formula, space group, case, theory, remark, result
U2W, I4/mmm, -, optPBE-vdW, -, density of states within about 0.2 eV of the Fermi level 2.438 states/eV per atom; mean Fermi velocity 2.053 10⁵ m/s
CrFe3Te4, P-43m, -3% biaxial strain in the (001) plane, DFT (r2SCAN), doubtful, volume 24 Å³/atom
Ga2ScAl3N4P2, Cm, -, CAM-B3LYP, -, computed smallest direct gap 3.838 eV
Hf3TiPt6, Amm2, -1% biaxial strain in the (001) plane, DFT (r2SCAN), -, lattice constant a 4.794 Å; lattice constant b 4.796 Å; lattice constant c 14.71 Å; density 17.22 g/cm³; mean distance to the nearest neighbour 2.711 Å; shortest distance from Ti to its first shell of neighbours 2.653 Å
Mg2CoSn, P63/mmc, +1% biaxial strain in the (0001) plane, hybrid DFT (HSE06), -, computed band gap 0.0 eV
CaAuO2, Cmmm, -, DFT (PBEsol), -, lowest optical phonon at the zone centre (negative if imaginary) 46.13 cm⁻¹
Sn4SSe3, C2/m, -, DFT (PBEsol), -, volume 26 Å³/atom
Ge2H12B2N2, P21/c, -, rSCAN, doubtful, hole mass (harmonic mean over directions) 2.418 m_e
Sn2SeS3, Pmc21, -, DFT (r2SCAN), -, volume 23 Å³/atom
ScSi2, Fm-3m, -, DFT (r2SCAN), -, formation energy 0.1 eV/atom
W2Ta3Ni, P4/mmm, -, r2SCAN+SOC, -, density of states within about 0.2 eV of the Fermi level 0.918 states/eV per atom
FeCoPtNi, P2/m, -, vdW-DF-C09, -, density of states within about 0.2 eV of the Fermi level 0.881 states/eV per atom; mean Fermi velocity 3.285 10⁵ m/s; spin polarisation near the Fermi level -55.06 %; largest spin moment on one atom 2.820 μB